- Cs2Ba4CuZn4Si29 (I-4): r²SCAN density ρ 3.79 g/cm3, energy relative to competing phases 15 meV per atom, crystal binding energy relative to isolated atoms 4.05 eV/atom, electronic DOS g(E_F) 0.27 per eV per atom
- Be2 Ca1 Mg2 Mo2 N6 (P3̄m1): r²SCAN density ρ 5.24 g/cm3, energy relative to competing phases 26 meV per atom, crystal binding energy relative to isolated atoms 5.20 eV/atom
- Co2 Nb2 Sn1 (P4/mbm): r²SCAN density ρ 9.09 g/cm3, energy relative to competing phases 145 meV per atom, crystal binding energy relative to isolated atoms 5.20 eV/atom, electronic DOS g(E_F) 0.46 per eV per atom
- Mo1 O7 Si2 (P2/c): r²SCAN+U+rVV10 density ρ 3.63 g/cm3, energy relative to competing phases 174 meV per atom
- VBO4 (I-4): GGA-PBEsol density ρ 2.32 g/cm3, energy relative to competing phases -8 meV per atom
- Al12 Sb6 Se10 Sr1 (I4̄3m): r²SCAN+rVV10 density ρ 3.91 g/cm3, energy relative to competing phases 47 meV per atom, crystal binding energy relative to isolated atoms 3.88 eV/atom
- Cu1 La1 O4 Sr1 (I4mm): r²SCAN density ρ 6.41 g/cm3, crystal binding energy relative to isolated atoms 5.50 eV/atom
- Ba1 Hf1 N2 (P4/nmm): r²SCAN+rVV10 density ρ 8.05 g/cm3, crystal binding energy relative to isolated atoms 6.27 eV/atom
- H₂SiCO (I2₁2₁2₁): r²SCAN+rVV10 density ρ 2.03 g/cm3, energy relative to competing phases 50 meV per atom, crystal binding energy relative to isolated atoms 5.07 eV/atom
- Y3UGe3 (R3c): r²SCAN density ρ 6.86 g/cm3, crystal binding energy relative to isolated atoms 5.03 eV/atom, electronic DOS g(E_F) 0.124 per eV per atom
- Ag1 Cr2 F7 (Imma): r²SCAN density ρ 4.13 g/cm3, energy relative to competing phases 22 meV per atom, crystal binding energy relative to isolated atoms 4.31 eV/atom
- Ge6 Mg4 Pt3 Rh4 (Pm3̄n): r²SCAN density ρ 9.52 g/cm3, energy relative to competing phases -31 meV per atom, crystal binding energy relative to isolated atoms 4.72 eV/atom, electronic DOS g(E_F) 0.25 per eV per atom
- Nb1 Te2 (Cmc2₁): optB86b-vdW density ρ 7.26 g/cm3, energy relative to competing phases 6 meV per atom, electronic DOS g(E_F) 0.39 per eV per atom [observed: Nb1 Te2 (hexagonal): density = 7.6 g/cm³ (298 K)]
- Al1 Fe3 Pt4 (P4/mmm): r²SCAN density ρ 14.41 g/cm3, energy relative to competing phases 16 meV per atom, crystal binding energy relative to isolated atoms 5.56 eV/atom, electronic DOS g(E_F) 0.45 per eV per atom
- Ta2WAu (P4/nmm): r²SCAN density ρ 17.95 g/cm3, energy relative to competing phases 18 meV per atom, crystal binding energy relative to isolated atoms 6.96 eV/atom, electronic DOS g(E_F) 0.52 per eV per atom
- Ag31 Cu1 O32 S8 Te8 (R3): r²SCAN density ρ 6.52 g/cm3, energy relative to competing phases 6 meV per atom, crystal binding energy relative to isolated atoms 3.57 eV/atom
- As2 Cu1 Ga1 K2 (P4₂/m): r²SCAN+rVV10 density ρ 3.73 g/cm3, energy relative to competing phases 59 meV per atom, crystal binding energy relative to isolated atoms 2.97 eV/atom
- Bi (P3̄m1), treated as non-magnetic: r²SCAN+D4 density ρ 9.52 g/cm3, electronic DOS g(E_F) 0.114 per eV per atom [observed: Bi (rhombohedral, R-3m): density = 9.8 g/cm³ (298 K)]
- I1 O7 Ta3 (Cmcm): r²SCAN density ρ 7.39 g/cm3, energy relative to competing phases 24 meV per atom, crystal binding energy relative to isolated atoms 6.89 eV/atom
- EuBi11O11(SO3)6F (P1): HSEsol density ρ 7.73 g/cm3, energy relative to competing phases 115 meV per atom
- Cu1 I4 Y1 (P4/nbm): r²SCAN+D4 density ρ 5.35 g/cm3, energy relative to competing phases 123 meV per atom
- As1 Pt2 (P6₃/mmc): r²SCAN density ρ 15.10 g/cm3, energy relative to competing phases 27 meV per atom, crystal binding energy relative to isolated atoms 5.01 eV/atom, electronic DOS g(E_F) 0.31 per eV per atom
- N5 Ti4 V1 (I4/m): r²SCAN density ρ 5.51 g/cm3, energy relative to competing phases 8 meV per atom, crystal binding energy relative to isolated atoms 6.55 eV/atom, electronic DOS g(E_F) 0.27 per eV per atom
- Li1 Mo6 Na3 Se8 (P1): r²SCAN density ρ 5.81 g/cm3, energy relative to competing phases 14 meV per atom, crystal binding energy relative to isolated atoms 4.13 eV/atom
- Sc3Mg2Pt3 (P63/mcm): r²SCAN density ρ 8.44 g/cm3, energy relative to competing phases -1 meV per atom, crystal binding energy relative to isolated atoms 5.11 eV/atom, electronic DOS g(E_F) 0.68 per eV per atom
- Pt2 Sb1 Te3 (R3̄): r²SCAN density ρ 10.27 g/cm3, energy relative to competing phases 137 meV per atom, crystal binding energy relative to isolated atoms 3.77 eV/atom, electronic DOS g(E_F) 0.48 per eV per atom
- TiSn2O4 (P42/mbc): r²SCAN+rVV10 density ρ 5.47 g/cm3, energy relative to competing phases 28 meV per atom, crystal binding energy relative to isolated atoms 5.58 eV/atom
- LaRhGe (P4/nmm): r²SCAN density ρ 7.90 g/cm3, energy relative to competing phases 56 meV per atom, crystal binding energy relative to isolated atoms 5.35 eV/atom, electronic DOS g(E_F) 0.52 per eV per atom
- CuMgBeAlS4 (P21): r²SCAN density ρ 2.86 g/cm3, energy relative to competing phases 42 meV per atom, crystal binding energy relative to isolated atoms 4.27 eV/atom
- Al2 Cu1 Li1 (Fm3̄m): r²SCAN density ρ 3.86 g/cm3, energy relative to competing phases 45 meV per atom, crystal binding energy relative to isolated atoms 3.36 eV/atom, electronic DOS g(E_F) 0.20 per eV per atom
- chalcopyrite ZnGeP₂: r²SCAN density ρ 4.17 g/cm3, energy relative to competing phases -42 meV per atom, crystal binding energy relative to isolated atoms 3.32 eV/atom [observed: density = 4.04 g/cm³ (chalcopyrite, 298 K)]
- Te10 Ti23 (C2/m): GGA-PBEsol density ρ 6.28 g/cm3, energy relative to competing phases 36 meV per atom, electronic DOS g(E_F) 0.91 per eV per atom